Calculated properties

r2SCAN meta-GGA run on Na3ZnB5O10 (No. 14) finished: electron effective mass = 0.56 m0
r2SCAN+rVV10 run on KScSe2 (R-3m) finished: electron effective mass = 0.72 m0
r2SCAN meta-GGA run on Ba5ZrN4F2 (No. 38) finished: electron effective mass = 0.65 m0
r2SCAN+rVV10 run on Rb2SmHoTe4 (No. 10) finished: electron effective mass = 0.51 m0
r2SCAN+rVV10 run on Cs3IF2 (No. 71) finished: electron effective mass = 0.42 m0
r2SCAN meta-GGA run on Zn2ScAsO6 (No. 15) finished: electron effective mass = 0.39 m0
r2SCAN+U run on GeV2O4F2 (No. 62) finished: electron effective mass = 15.00 m0
r2SCAN+rVV10 run on C7H6N2O2S (No. 33) finished: electron effective mass = 2.40 m0